Simulation summary

Compound  Symmetry  Case  Method  Remark  Result
4H-SiC  -  V_C defect, C site with quasi-cubic stacking, spin magnetic moments of 1 μB in the +1 charge state and 0 μB in the 0 charge state, with the 0 state in a metastable atomic configuration  HISS + one-dimensional multiphonon theory with HSE06 coupling  a lower electronic state was found; such values missed their lab check badly, and real capture can be far faster  hole trapping cross-section at 300 K, direct multiphonon mechanism, trap charge 0 before capture 1.2e-19 cm²
α-GaN  -  Ni_Ga defect, spin magnetic moments of 3 and 2 μB in charge states 0 and -1, respectively  DD-r2SCAN + one-dimensional multiphonon theory with HSE06 coupling  other routes probably dominate; such values missed their lab check badly, and real capture can be far faster  hole trapping cross-section at 300 K, direct multiphonon mechanism, trap charge -1 before capture 7.9e-19 cm²
β-Si3N4  P63/m, #176  Se_N defect, N site with Si coordination number 3 and average bond distance 1.74 Å, supercell moment 0 μB for charge -1, 1 μB for charge -2, metastable atomic arrangement for charge -1  DD-r2SCAN + one-dimensional multiphonon theory with HSE06 coupling  it has rearranged away from the named sites; one charge is never the lowest (negative U); from an extrapolated curve; such values missed their lab check badly, and real capture can be far faster  σ_n (direct multiphonon, 300 K, q = -1) 6.2e-19 cm²
monoclinic HfO2  -  Re_Hf defect, N↑ − N↓ equivalent to 0 μB at q = -3 and 1 μB at q = -4, higher-lying local minimum at q = -3  HISS + one-dimensional multiphonon theory with HSE06 coupling  one charge is never the lowest (negative U); a lower electronic state was found; the repulsion is overstated; such values missed their lab check badly, and real capture can be far faster  σ_n (direct multiphonon, 300 K, q = -3) 1.2e-21 cm²